[r2SCAN+rVV10] amorphous SiO₂ surface with a coverage of 4.1 OH/nm², etch step (*O)SiF3 + PF3(g) → *OPF2 + SiF4(g) (PF3 breaking the last Si-O back bond; once the site has reacted with 2 HF), at the Si that starts bonded to F at 1.56, F at 1.57, F at 1.57 and O at 1.60 Å, whose 1.60 Å bond breaks, 1.45 nm² cell (remark: not checked against measurements; a better way to the gas may need less; one patch of a glass that a learned potential made; one site of one small amorphous model; the surface is metastable, as it has a lower form): energy required to desorb the volatile reaction product = 0.33 eV
[HSE] O_i in the W(110)-electrode/amorphous SiO₂/W(110)-electrode stack with 1.8 nm⁻² of excess O, 3.6 Å inside the electrode from interface 1, 8.8×10¹³ per cm² (remark: one site in one model): charge state of the O atom by Bader charge partitioning = -1.35 e
[ωB97M-V//ωB97X-D3(BJ)] gaseous AlMe2(OH), name: hydroxodimethylaluminium (remark: the ion is at best metastable): Al 3p character of the added electron's orbital in the geometry-optimised anion = 41 %, Al 3s character of the added electron's orbital in the geometry-optimised anion = 17 %, H 1s character of the added electron's orbital in the geometry-optimised anion = 7 %, O 2p character of the added electron's orbital in the geometry-optimised anion = 4 %, added-electron orbital character not attributable to occupied free-atom shells (geometry-optimized anion) = 24 %, rms radius of the anion orbital holding the extra electron after geometry relaxation = 2.7 Å
[DD-PBE0 on HSE06 geometries] β-Ga₂O₃, Na incorporated on the Ga sublattice, charge -1, spin 1/2, on the Ga site with 6 O at a mean 2.00 Å, about C1 symmetry, nucleus: Ga with 6 O at 1.94 to 2.05 Å, 2.05 Å from the atom with the most spin (remark: the isotropic part lacks core polarization): ⁶⁹Ga isotropic hyperfine coupling = -42.5 MHz, ⁶⁹Ga anisotropic hyperfine parameter b (A∥ = a + 2b) = -0.28 MHz
[HSE] monoclinic HfO₂ (P2₁/c), F incorporated on the O sublattice, on the O site with 3 Hf neighbours at a mean 2.08 Å, net spin 0 μB at charge +1 and 1 μB at charge 0 (remark: the host also self-traps holes; such values missed their lab check): emission bandwidth at 0 K for hole capture by a center of charge 0 = 0.54 eV
[rev-vdW-DF2//r2SCAN+rVV10] bare Ru(0001) surface, reaction HfI4 → HfI3* + I* at a full inhibitor layer of 3-hexyne (bound by hexyne → C6H9* + ½ H2; 3.2 per nm²), less one molecule per cell,, 1.57 nm² cell (remark: not checked against measurements; from a constrained structure, not a true saddle; the inhibitors move aside, over an unknown barrier; the top may be a constrained point on the way into the layer): TS energy relative to separated reactants = 0.00 eV, ΔE_TS = E_TS(with inhibitor) − E_TS(without inhibitor), best site on each surface = 4.93 eV
[rev-vdW-DF2] BBr* dissociation to B* and Br* on the Mo(110) surface (remark: not checked against measurements): reaction energy relative to isolated adsorbed species, without coadsorbate interactions = -0.89 eV
[r2SCAN-D4//PBE0-D3(BJ)] gaseous Ni(OAc)2 (remark: a ground state's spin is unsure): triplet → BS singlet spin-state energy ΔE = -6.3 kJ/mol
[rev-vdW-DF2] AlCpI2 adsorbed on Al/Co-terminated CoAl(110) (remark: a bond is so stretched that an adsorbate may be little more than its pieces; close to its periodic image, so may depend on the cell's size): length of the longest C-C bond within the adsorbed species = 1.53 Å, d(Al–C) in the adsorbate = 2.14 Å, d(Al–I) in the adsorbate = 2.54 Å
[DD-PBE0] N on O's site in amorphous In-Ga-Zn oxide (In:Ga:Zn = 4:1:1), at an O site originally bonded to In at 2.05 Å, In at 2.18 Å, In at 2.26 Å, In at 2.46 Å (remark: a learned potential made the glass; not checked against measurements, and a related check on crystals missed; a single hole may be bound too weakly; one site in one model): effective U of the defect = 0.37 eV
[r2SCAN ΔSCF] amorphous InGaZnO4 of low density (5.24 g/cm³), In atom (with a share of the trapped electrons; neighbours O at 2.12, 2.20, 2.30 and 2.44 Å; nearest metal Zn at 2.60 Å; 1.69 Å from the defect) at an O vacancy (charge 0; the missing O was bonded to 1 In, 1 Ga and 1 Zn; nearest metals Zn at 1.7 Å, In at 1.7 Å, Ga at 2.8 Å, In at 3.1 Å and Ga at 3.3 Å) (remark: not checked against measurements; a learned potential made the glass): In 3d chemical shift in binding energy, referenced to the average of all In sites in the defect-free film = -0.37 eV
[PBE0-D3(BJ)] gas-phase reaction W(O)H4 → W(O)H3 + H (remark: not checked against measurements): bond dissociation energy at 298 K (as an enthalpy) = 262.5 kJ/mol, entropy of reaction at 298 K and 1 bar = 125 J/(mol K)
[rev-vdW-DF2] scission of chemisorbed SiI into I and Si adatoms on Si-terminated NiSi₂(111) (remark: this method missed its lab check; the saddle is mainly another motion than the bond's breaking): reaction barrier measured from the adsorbed reactant = 0.31 eV
[r2SCAN+rVV10] C₂H₄ adsorbate on hydroxylated rutile SnO₂(110) with surface densities of 4.7 nm⁻² terminal OH and 4.7 nm⁻² bridging OH, coverage 0.78 per nm², intact: q_ads (Bader, net) = 0.02 e, vacuum energy level shift on adsorption = -0.08 eV
[r2SCAN on r2SCAN+rVV10 geometries] isolated slab with 6 metal-atom layers built from bulk non-polar Pbcn Hf₀.₅Zr₀.₅O₂ in the (010) orientation, indexed on a 4.9 × 5.7 × 5.2 Å cell, Hf and Zr in alternate planes, with 1 H2O taken up on each face per 26 Å² cell (remark: the same calculation in r2SCAN+rVV10 missed its lab check; it may have no barrier to the lower form; only metastable): surface energy γ (mean of both faces, relative to the crystal and free H2O at 0 K) = 0.61 J m⁻², energy of adsorption on the initially bare film, per H₂O (negative when energetically favoured) = -1.302 eV
[GGA-PBEsol] AlMo₃ (Pm3̄n), disorder due to antisite defects, long-range order parameter 0.50, where 1 is ordered and 0 random: typical Al–Al NN distance = 2.73 Å, typical shortest Al–Mo distance for each Al atom = 2.72 Å, typical Mo–Mo NN distance = 2.45 Å
[ωB97X-D3(BJ)] gaseous W(SiMe3)F5, name: pentafluoro(trimethylsilyl)tungsten: tungsten–silicon distance = 2.577 Å, center-to-ligand d_min(W–F) = 1.851 Å, longest centre–ligand distance r_max(W–F) = 1.879 Å, smallest fluorine–tungsten–fluorine angle = 81 °, largest angle subtended at W by two F atoms = 161 °, smallest angle subtended at tungsten by its fluorine and silicon neighbours = 75 °
[RPBE//r2SCAN+rVV10] bare C54 TiSi₂(001) surface, H2 adsorbed, 1.57 nm² cell (remark: not checked against measurements; the slab has a lower form): molecular adsorption energy (negative if bound) = -0.17 eV
[DLPNO-CCSD(T)/CBS//B3LYP-D4 plus ωB97M-V/SMD solvation] the aqueous cleavage of the Si-Si bond of Si(SiH3)3-SiH3 (a cluster model of silicon) by F⁻, 3 further explicit waters, etchant at 1 mol/L, direct path with no adduct (remark: this method missed its lab check; the change with temperature is unreliable): log10 of the Eyring rate constant per bond (s⁻¹) at 80 °C and 1 M etchant = -9.8
[ωB97M-V//ωB97X-D3(BJ)] reaction MoHCl₄(g) → MoCl₄(g) + H(g) (remark: not checked against measurements): bond dissociation energy at 0 K = 1.24 eV
[PBE0-D3(BJ)//ωB97X-D3(BJ)] the gas-phase dissociative ionization e⁻ + InH2(OMe) → InH2 + OCH3⁺ (rearranged) + 2 e⁻ (remark: not checked against measurements): thermochemical onset at 0 K = 10.49 eV
[r2SCAN+rVV10] NiCp2 adsorbed on Si(100)-(2×1), with one H on each dimer atom, coverage 0.85 per nm², reacted: 2 of its C on 1 Si, inserted into a surface bond, and in the adsorbate 2 Ni-C bonds opened, and in the surface 1 Si-Si bond opened (remark: not checked against measurements; other products may be lower): E_ads for reactive adsorption from the gas phase (negative if exothermic) = -0.82 eV
[ωB97M-V/SMD//B3LYP-D4] the aqueous cleavage of the Si-O bond of Si(OH)3-OH by HF2⁻ with NH4⁺, 3 further explicit waters, etchant at 1 mol/L, its parts already together, associative path (remark: this method missed its lab check): ΔE_elec of the reactant complex vs. separated reactants = -53.7 kJ/mol, TS1 electronic energy relative to infinitely separated reactants (Si-F bond forming, H transferring) = -15.2 kJ/mol, electronic energy of the first intermediate (adduct) relative to the separated reactants = -39.2 kJ/mol, TS2 electronic energy (H transfer, vs. free reactants) = -33.0 kJ/mol, electronic energy of the second reaction intermediate (adduct) measured from the reactants at infinite separation = -50.2 kJ/mol, third-step (Si–O bond scission) transition-state electronic energy relative to the reactants at infinite separation = -47.6 kJ/mol
[r2SCAN+rVV10] single Pb adatom on freestanding graphene with a trivacancy (V3), at the transition state for passing through: magnitude of z relative to the sheet midplane = 0.51 Å, Bader charge on the Pb atom = 1.19 e, Hirshfeld spin moment of Pb = 0.11 Bohr magnetons, total spin moment of the cell = 0 Bohr magnetons, shortest Pb-C distance = 2.12 Å, distortion energy of the sheet = 3.08 eV